BaCaNi(010) (P21/m), 10.4 Å film | DFT-PBEsol | surface energy 0.59 J/m²
Mn3Ga2Al2 (C2/m), (100) surface, 4.0 Å film | DFT-PBEsol | surface energy 1.83 J/m²